[r2SCAN with HSE06 band edges] Zn3CaO4 (Cm, monoclinic), Zn interstitial, growth conditions most conducive to defect formation (remark: further charges may be stable): formation energy (charge +1, Fermi level at VBM) = -0.78 eV
[r2SCAN with HSE06 band edges] monoclinic Y2O3 (C2/m), Dy on Y's site, site 4i at 0.19 0 0.14, in the growth that favours it most (remark: further charges may be stable): formation energy (charge 0, Fermi level at VBM) = 0.12 eV
[r2SCAN with HSE06 band edges] GaInZnO4 (R3m, rhombohedral), Pb atom occupying a Ga lattice site, growth conditions most conducive to defect formation (remark: further charges may be stable): formation energy (charge +1, Fermi level at VBM) = -0.61 eV
[r2SCAN with HSE06 band edges] ilmenite-type NbLiO3, Nb on the Li site, growth conditions most conducive to defect formation (remark: further charges may be stable): formation energy (charge +4, Fermi level at VBM) = -14.41 eV, formation energy (charge +3, Fermi level at VBM) = -10.59 eV, formation energy (charge +2, Fermi level at VBM) = -6.44 eV, formation energy (charge +1, Fermi level at VBM) = -1.98 eV, formation energy (charge 0, Fermi level at VBM) = 2.59 eV, formation energy (charge -1, Fermi level at VBM) = 7.19 eV
[r2SCAN with HSE06 band edges] Al2Ba3F12 (Pnnm, orthorhombic), Si atom occupying an Al lattice site, growth conditions most conducive to defect formation: formation energy (charge +1, Fermi level at VBM) = -4.85 eV, formation energy (charge 0, Fermi level at VBM) = 3.02 eV, formation energy (charge -1, Fermi level at VBM) = 9.33 eV